Computed values

beta-Ga<sub>2</sub>O<sub>3</sub>, Zr<sub>Ga</sub>–O<sub>i</sub> center, charge 0, spin 1/2, on the Ga site with 6 O at a mean 2.00 Å, about C1 symmetry, nucleus: Ga with 5 O at 1.86 to 2.00 Å, 2.0 Å from the atom with the most spin by PBEsol on HSE06 geometries (remark: this charge is never the stable one; the isotropic part lacks core polarization) → isotropic ⁶⁹Ga hyperfine coupling a -66.0 MHz, axial ⁶⁹Ga hyperfine coupling b (A∥ = a + 2b) -1.22 MHz
GaN, Al<sub>Ga</sub>–Ca<sub>Ga</sub> center, charge +1, spin 1, about C1 symmetry, nucleus: Ga with 4 N at 1.92 to 1.96 Å, 4.05 Å from the atom with the most spin by hybrid DFT (HSE06) (remark: the isotropic part lacks core polarization) → isotropic ⁶⁹Ga hyperfine coupling a -51.1 MHz, axial ⁶⁹Ga hyperfine coupling b (A∥ = a + 2b) 0.94 MHz
GaAs, As<sub>Ga</sub>–Ga<sub>As</sub> center, charge -1, spin 1/2, about C3v symmetry, nucleus: Ga with 4 As at 2.45 to 2.46 Å, 6.11 Å from the atom with the most spin, mean of 6 alike by PBEsol on HSE06 geometries (remark: this charge is never the stable one; the isotropic part lacks core polarization) → isotropic ⁶⁹Ga hyperfine coupling a 86.6 MHz, axial ⁶⁹Ga hyperfine coupling b (A∥ = a + 2b) 1.59 MHz